Computed values

## α-cristobalite SiO2(101) with 4.9 single Si-OH groups per nm², etch step (*O)2SiF2 + CF2(g) → (*O)SiF2-CF2-*O (CF2 inserting into the Si-O back bond; once the site has reacted with 1 HF), surface area of 1.63 nm² per cell
r²SCAN+rVV10 results
remark: not checked against measurements
reactant adsorption energy before reaction (negative means binding): -0.42 eV
reaction energy with the separated reactants as the zero of energy: -1.04 eV